formula  space group  method  result
AgHgBrF2  P21/m  r2SCAN+rVV10  formation enthalpy -1.12 eV/atom
C6H6N4O3Pb  P-1  r2SCAN+rVV10  minimum lead–nitrogen bond distance d_min 2.46 Å